{"formula": "alpha-elemental tin", "sg": "Fd-3m", "xc": "PET-MAD-S 1.6 (machine-learned potential)", "energy relative to the β-Sn phase [meV/atom]": -132.8}